{"formula": "uncovered (111) face of copper", "case": "C atom (bonded to 3 H and N; one of 4 alike) of intact adsorbed Hf(NEtMe)4, θ = 0.67 nm⁻²", "xc": "RPBE ΔSCF on r2SCAN+rVV10 geometries", "remark": "not checked against measurements", "core-level C 1s binding-energy shift (relative to C bonded to 3 H and N in gaseous Hf(NEtMe)4, a mean over 4 such atoms, after adding the adsorbate-free surface's work function) [eV]": -0.78}
{"formula": "uncovered (0001) face of ruthenium", "case": "C atom (bonded to 3 H and Pt; one of 3 alike) of intact adsorbed Pt(MeCp)Me3, θ = 0.99 nm⁻²", "xc": "RPBE ΔSCF on r2SCAN+rVV10 geometries", "remark": "not checked against measurements; partly dissociated, with a bond stretched by over 18%; at best metastable, as a reacted form is lower", "C 1s binding energy plus the adsorbate-free surface's work function, minus the 1s binding energy of C bonded to 3 H and Pt in gas-phase Pt(MeCp)Me3 [eV]": -1.08}